Calculated properties

formula  theory  remark  activation energy for adatom exchange with a surface atom [eV]
single Ru adatom on the Cu_0.75Pt_0.25 top layer of Cu(100)  r2SCAN+rVV10  not checked against measurements; the adatom is metastable, as it's lower once it enters or rearranges the surface; a lower route may have been missed; the added element's arrangement is assumed  0.897